ZnO (P63mc) at a doping level of 1.2×10²¹ cm⁻³ (2.78% substitution of Zn by La), periodic array of neutral dopants, at the undoped r2SCAN lattice, no spin-orbit coupling by TASK on r2SCAN geometries (remark: the same calculation in HSE06 missed its lab check) => cc component of the optical mass tensor for undoped host bands rigidly filled to the same electron density 0.447 m0, free-carrier optical mass for light polarized perpendicular to c (rigid-band host, equal electron concentration) 0.467 m0